Calculated properties

Formula; Symmetry; System; Theory; Remark; Result
gallium nitride; -; (Va_Ga–As_N) defect complex, net spin 1 μB at charge 0 and 0 μB at charge -1; DFT-HSE06; "the same atoms are lower as another defect; it has rearranged away from the named sites; one charge is never the lowest (negative U)"; "mass-weighted structural difference ΔQ = (Σ m_i ΔR_i²)^½ between charge states 0 and -1 10.62 amu^½ Å; max. atomic displacement, 0/-1 0.96 Å"
S substituting for Al at the coincidence interface of Al3Sc(111) with N-terminated WC-type TaN(0001); -; most stable site, one solute atom per 0.87 nm², matched at 1:4 surface cells, rotated by 0°, TaN strained by -1.6% and -1.6%; DFT-r2SCAN; an idealized interface, with no sites tried inside the TaN; "d_min(S-Al) at the S solute 2.37 Å; d_min(S-Sc) at the S solute 2.45 Å; d_min(S-N) at the S solute 2.76 Å; Bader charge of solute S -1.65 e; site volume of the S solute from Voronoi tessellation 15.0 Å³"
ferroelectric orthorhombic zirconia; -; Gd_Zr, in the growth that favours it most, with chemical potentials relative to the elements of -7.95 eV for Gd and -8.99 eV for Zr; r²SCAN with HSE06 band edges + a polaron self-interaction correction; "the guest's 4f shell is frozen; not checked against measurements"; defect formation energy of the 0 charge state for E_F at the valence band edge 1.96 eV
ZnO(0001) (wurtzite, hydroxylated, bridging OH 5.6/nm²); -; reaction SiMe3(NMe2) → SiMe3* + NMe2* (SiMe3(NMe2) = (dimethylamino)trimethylsilane), 1.08 nm² cell; HSE06-D3(BJ)//r²SCAN+rVV10; "r2SCAN+rVV10 missed its lab check on barriers; the polar slab has an unscreened field; the saddle may be that of another motion"; apparent activation energy relative to the separated reactants -0.38 eV
gas-phase dissociative electron attachment e⁻ + BMe(OEt) → B(OEt)⁻ (as loosely held pieces) + CH3; -; -; r²SCAN-D4//ωB97X-D3(BJ); not checked against measurements; thermochemical threshold at 0 K 1.50 eV
α-cristobalite SiO2(101) with 4.9 single silanols per nm²; -; "etch step (*O)GeF3 + HCl(g) → *OH + GeClF3(g) (HCl breaking the last Ge-O back bond; once the site has reacted with 2 HF; Ge in place of the reacting Si atom; the site also has a dative bond to *OH), 1.63 nm² cell"; HSE06-D3(BJ)//r²SCAN+rVV10; r2SCAN+rVV10 missed its lab check on barriers; "energy barrier from the adsorbed reactants to the transition state 1.08 eV; E_TS (relative to separated reactants) 0.67 eV; reverse barrier from the adsorbed products 1.28 eV"
amorphous ternary oxide containing indium and zinc in a mole ratio of 1 to 3; -; O atom (bonded to 4 Zn at 1.90 to 2.12 Å), defect-free, quenched sample 3; LAK on r²SCAN geometries; "such values missed their lab check; a learned potential made the glass"; C_Q(¹⁷O) -2.06 MHz
Si(100)-(2×1), with one F on each dimer atom; -; "etch step (*Ge)SiF3 + *Ge-F → *Ge + *Ge + SiF4(g) (SiF4 leaving, with a neighbour's F; once the site has reacted with 2 F2; Ge in place of three of the site's Si neighbours), 1.18 nm² cell"; transition-state theory on RPBE//r²SCAN+rVV10; r2SCAN+rVV10 missed its lab check on barriers; "log10 of the rate constant for crossing the barrier (in s⁻¹) at 25 °C 5.4; log10 of the rate constant for crossing the barrier (in s⁻¹) at 250 °C 8.6; log10 of the rate constant for crossing the barrier (in s⁻¹) at 600 °C 10.4"
gaseous GaMe2(iPr)⁻; -; doublet, anion of: isopropyldimethylgallium; ωB97X-D3(BJ); the ion is at best metastable; "Hirshfeld charge on Ga 0.07 e; net charge on each methyl ligand from Hirshfeld population analysis -0.34 e; q_Hirshfeld(iPr) -0.39 e; Hirshfeld spin population on the Ga atom 0.70; Hirshfeld fragment spin population per methyl ligand 0.09; Hirshfeld spin population on the isopropyl ligand 0.12"
clean Cu(111) surface; -; "reaction Hhfac → hfac* + H* (by O-H scission; Hhfac = hexafluoroacetylacetone (enol)), 0.88 nm² cell, gas at 10 Pa"; transition-state theory on optB88-vdW//r²SCAN+rVV10; "r2SCAN+rVV10 missed its lab check on sticking probabilities; assumes that the H is carried off"; "common logarithm of the net per-site reaction rate in s⁻¹ at 150 °C, competition from other reactions ignored -1.3; common logarithm of the net per-site reaction rate in s⁻¹ at 250 °C, competition from other reactions ignored -1.1; common logarithm of the net per-site reaction rate in s⁻¹ at 350 °C, competition from other reactions ignored -0.9; common logarithm of the net per-site reaction rate in s⁻¹ at 450 °C, competition from other reactions ignored -0.8"
InGaZnO4; P2/m; Ag on Ga's site, with its cations ordered, net spin 0 μB at charge 0 and 1 μB at charge -1; DFT-r2SCAN; such values missed their lab check; "relaxation energy in charge state 0, from the equilibrium geometry of charge state -1 0.68 eV; dimensionless Huang–Rhys coupling constant S for the defect relaxing in charge state 0 from its charge -1 geometry 14; 1D effective phonon energy ħΩ, charge 0, 0/-1 CCD 40 meV; relaxation energy in charge state -1, from the equilibrium geometry of charge state 0 0.79 eV; dimensionless Huang–Rhys coupling constant S for the defect relaxing in charge state -1 from its charge 0 geometry 17; 1D effective phonon energy ħΩ, charge -1, 0/-1 CCD 39 meV"
Si(001)-2×1 with H background coverage around the reaction site and one Ge atom just beneath that site; -; reaction Cl* + H* → HCl(g) (recombinative desorption) at neighbouring atoms of two dimers in one row (Si-Cl and Si-H), 2.36 nm² cell; HSE06-D3(BJ)//r²SCAN+rVV10 with a ωB97M-V cluster correction; not checked against measurements; energy of reaction to the adsorbed products (desorption not included) 3.20 eV
gaseous W(CO)5(PH3); -; name: pentacarbonyl(phosphine)tungsten; ωB97M-V//ωB97X-D3(BJ); not checked against measurements; vertical electron affinity 0.10 eV
ScF3(100) at its fivefold site; -; ligand transfer F* + BCl3 → Cl* + BFCl2, which hands Cl to a top Sc atom (originally bonded to 5 F), 1.62 nm² cell; r²SCAN+rVV10; the saddle covers only a later part of the step; zero-point contribution to the energy of the transition state above the separated reactants 0.03 eV
dissociative electron ionisation of an isolated GeF(OH)₂ molecule giving neutral Ge(OH)₂, F⁺ and 2 outgoing electrons; -; -; r²SCAN-D4//ωB97X-D3(BJ); not checked against measurements; thermochemical threshold at 0 K 20.82 eV
gas-phase dissociative electron attachment e⁻ + AlMe2(nBu) → AlMe2⁻ + nBu; -; -; r²SCAN-D4//ωB97X-D3(BJ); not checked against measurements; thermochemical threshold at 0 K 2.33 eV
amorphous In-Ga oxide (In:Ga = 1:1); -; "O atom (bonded to 2 In and 2 Ga; 2.69 Å from the defect) at an O vacancy (charge 0; the missing O was bonded to 1 In and 3 Ga; nearest metals In at 1.5 Å, Ga at 1.6 Å, Ga at 2.7 Å, Ga at 2.7 Å and Ga at 3.1 Å)"; DFT-r2SCAN; "not checked against measurements; a learned potential made the glass; includes a lasting rearrangement of the glass; with the core hole its sign may differ"; "initial-state oxygen 1s core-electron binding energy minus its mean value in the film without defects 0.17 eV; initial-state O 1s core-level shift (CLS) from the same atom's binding energy in the pristine structure 0.07 eV"
amorphous In-Ga-Zn-O (In:Ga:Zn = 4:2:3); -; "In atom (bonded to 6 O; 3.87 Å from the defect) at an O vacancy holding one H (charge +1; as H on metal; the missing O was bonded to 1 In, 1 Ga and 2 Zn; nearest metals Zn at 1.8 Å, Zn at 2.1 Å, In at 2.5 Å, Ga at 2.9 Å and Zn at 3.4 Å)"; DFT-r2SCAN; "not checked against measurements; a learned potential made the glass; without the cell's charged background, about 0.2 eV higher per unit of positive charge; with the core hole its sign may differ"; "initial-state indium 1s core-electron binding energy minus its mean value in the film without defects 0.05 eV; initial-state In 1s core-level shift (CLS) from the same atom's binding energy in the pristine structure 0.25 eV"
gaseous ZrHF2; -; name: difluorohydridozirconium; ωB97X-D3(BJ); -; "Hirshfeld charge on Zr 0.76 e; Hirshfeld charge on H -0.20 e; Hirshfeld charge q(F) per atom -0.28 e; Hirshfeld spin population on the Zr atom 0.98; Hirshfeld spin population on the H atom 0.00; Hirshfeld spin on each F 0.01"
the Σ19 (32-50)[0001] symmetric tilt grain boundary in hcp Hf; -; -; DFT-r2SCAN; "not checked against measurements; the work of separation may be too high; may not be converged; may depend on the cell's size"; W_sep 3.55 J/m2
silicon–nickel neutral-atom pair in isolation; -; lowest electronic state found, relative to the separate atoms; scalar-relativistic PBE0; not checked against measurements; "interaction energy at a separation of 0.2 Å 7480.6 eV; interaction energy at a separation of 0.25 Å 4743.8 eV; interaction energy at a separation of 0.3 Å 3094.1 eV; interaction energy at a separation of 0.35 Å 2095.6 eV; interaction energy at a separation of 0.4 Å 1460.6 eV; interaction energy at a separation of 0.45 Å 1045.2 eV"
elementary step *CH₃Cl → *CH₃ + *Cl over Sc/Si-terminated ScSi(010) (lattice parameters ordered c < a < b); -; -; r²SCAN+rVV10//rev-vdW-DF2; the same calculation in rev-vdW-DF2 missed its lab check; transition-state energy relative to the gas-phase reactant -0.50 eV
reaction ReOCl(g) + e⁻ → ReCl⁻(g) + O(g); -; -; ωB97M-V//ωB97X-D3(BJ); "not checked against measurements; includes a large, rough spin-orbit shift"; thermochemical threshold at 0 K 4.84 eV
potassium–rhenium neutral-atom pair in isolation; -; lowest electronic state found, spin-unrestricted; scalar-relativistic MP2; "less sure, as one determinant describes the pair poorly; unlike r2SCAN's"; "N↑ − N↓ at 2.6 Å separation 6; N↑ − N↓ at 2.8 Å separation 6"